compound, symmetry, theory, remark, largest site-resolved magnetic moment [μB], Js [T], energy of the lowest non-ferromagnetic order relative to the ferromagnetic state [meV per magnetic atom]
tetragonal TiVO₄, "I4̄, no. 82", r²SCAN+U, the magnetic order is undecided, 0.79, 0.19, 0.0
tetragonal Sr₅Mn₅O₁₃, "P4/m, no. 83", r²SCAN+U, -, 3.20, 0.00, -24